With CAM-B3LYP, we obtain for ordered In0.5Ga0.5S0.5Se0.5 in P3m1 (-1.5% biaxial strain in the (0001) plane) a theoretical minimum direct band gap of 4.255 eV.
Calculations on NiAl5 in C2/m with r²SCAN yield a ρ(300 K) of 7.2 μΩ cm.
Calculations on Pd2Ni2GeSi in P4mm with r²SCAN yield a basal-plane ρ_e-ph at 300 K of 10.70 μΩ cm, a phonon-induced electrical resistivity in the c direction at 300 K of 11.10 μΩ cm, an electron-phonon coupling constant λ of 0.123 and a mean free path l_e of conduction electrons at 300 K of 26.53 nm.
Calculations on AgCN (silver cyanide) in P6mm with PET-OMAD-S+D3(BJ) (machine-learned potential) (remark: doubtful: it relaxed to a cell whose proportions differ from the given one's by over 8%) yield a C11 of 31.33 GPa, a C12 of 11.04 GPa, a C13 of 6.20 GPa, a C33 of 605.4 GPa and a C44 of -6.76 GPa.